Simulation summary

Q: What does r2SCAN+rVV10 give for Ag2ZnSb (space group P-1)?
A: The magnetization M is 0.00 μB/atom.

Task: estimate the diffusion Monte Carlo on cohesion (with LDA's fixed nodes, against r2SCAN) result for Ba3NF3 (space group P21/m).
Answer: change in cohesive energy on going from DFT to diffusion QMC -0.05 eV per atom

Q: What does DFT-r2SCAN give for LiBa3RuNb4O15 (space group P-1)?
A: The formation energy is -2.84 eV per atom.

Q: What does r2SCAN+rVV10 give for Hg2PoTe (space group Pbam)?
A: The atomic volume is 34.5 Å³ per atom.

Task: estimate the DFT-r2SCAN result for FePd5As (space group P4/mmm).
Answer: atomic volume 15.3 Å³ per atom

Task: estimate the the RPA on the spins' coupling (on r2SCAN+U's orbitals) result for gamma-sodium ferrite.
Answer: RPA ferromagnetic stabilization energy -303 meV per magnetic atom and RPA superexchange coupling across one anion -75.6 meV

Q: What does DFT-r2SCAN give for Ti5FeSb6 (space group P-3m1)?
A: The G-modulus is 46 GPa and the Young's modulus is 118 GPa.

Q: What does DFT-r2SCAN give for NbFe2 (space group Fd-3m)?
A: The magnetization M is 1.48 μB/atom.

Task: estimate the r2SCAN+U result for Li3MnAl3O7 (space group R-3m).
Answer: magnetization M 0.00 μB/atom

Task: estimate the DFT-r2SCAN result for niobium dinitride (NbN2) (space group C2/m).
Answer: mass density 4.35 g cm⁻³, energy above the lowest-energy combination of other phases 47 meV per atom and energy of cohesion 6.25 eV per atom

Task: estimate the DFT-HSE06 result for AlP3O6N2 (space group C2).
Answer: theoretical band-gap energy 6.89 eV

Q: What does DFT-HSE06 give for B28C3 (space group P1)?
A: The theoretical direct band gap is 2.16 eV.

Q: What does r2SCAN+rVV10 give for HfTaMoSe6 (space group Pm)?
A: The atomic volume is 22.7 Å³ per atom.

Task: estimate the DFT-r2SCAN result for Ga2RuO5 (space group Cmcm).
Answer: atomic volume 11.4 Å³ per atom

Q: What does DFT-r2SCAN give for In2N (space group P3m1)?
A: The magnetization M is 0.00 μB/atom.

Task: estimate the r2SCAN+rVV10 result for Ni6Cu2Ge7Si (space group Pm).
Answer: G-modulus 43.2 GPa and Young's modulus 117 GPa

Q: What does DFT-r2SCAN give for BaMoAgP3 (space group P-1)?
A: The magnetization M is 0.00 μB/atom.

Q: What does DFT-r2SCAN give for Mn2AlGe2 (space group Cmmm)?
A: The magnetization M is 0.06 μB/atom.

Q: What does the RPA on the spins' coupling (on r2SCAN+U's orbitals) give for SrFe4O7 (space group P-31c)?
A: The RPA ferromagnetic stabilization energy is -282 meV per magnetic atom.

Task: estimate the r2SCAN+U result for YMnO2(BO3) (space group Pnna).
Answer: formation energy -2.81 eV per atom

Q: What does r2SCANh give for LiMoS2 (space group P-1) (remark: the crystal is unstable)?
A: The hydrolysis energy (forming H2S) is -0.14 eV per H₂O.

Task: estimate the PBEsol against the same mixture relaxed again result for Zr4IrSi4 (space group C2/m) (compare: mixture).
Answer: PBEsol energy relative to the mixture of competing phases 6 meV per atom

Q: What does DFT-r2SCAN give for LaCuSeS (space group Pmmn)?
A: The mass density is 5.68 g cm⁻³, the energy above the lowest-energy combination of other phases is 74 meV per atom and the energy of cohesion is 4.89 eV per atom.

Task: estimate the r2SCAN+U result for LaMnAlO4 (space group P1).
Answer: mass density 6.09 g cm⁻³ and energy above the lowest-energy combination of other phases 45 meV per atom

Q: What does optB86b-vdW give for AuSe2 (space group Pbca) (no spin)?
A: The atomic volume is 23.7 Å³ per atom.

Task: estimate the r2SCAN+rVV10 result for W3RhP2 (space group P42/mmc).
Answer: theoretical band-gap energy 0.00 eV

Q: What does r2SCAN+U+rVV10 give for TiCF7 (space group P21)?
A: The formation energy is -2.80 eV per atom.

Task: estimate the r2SCAN+rVV10 result for OsSe2 (space group Pa-3).
Answer: G-modulus 121 GPa and Young's modulus 295 GPa

Task: estimate the DFT-r2SCAN result for LiCr2AlSi2 (space group P4mm).
Answer: atomic volume 14.9 Å³ per atom

Q: What does DFT-r2SCAN give for Mn5Si3N8 (space group P-4)?
A: The maximum atomic magnetic moment μ_max is 3.68 μ_B, the spontaneous magnetization is 0.20 T, the absolute spin polarisation at the Fermi level is 99 % and the energetic preference for ferromagnetism over the lowest-lying alternative ordering is -341.8 meV per magnetic atom.

Q: What does r2SCAN+rVV10 give for titanium diselenide (TiSe2) (space group R3m)?
A: The magnetization M is 0.00 μB/atom.

Task: estimate the r2SCAN+rVV10 result for Zn3NiTe5 (space group Cm).
Answer: atomic volume 26.1 Å³ per atom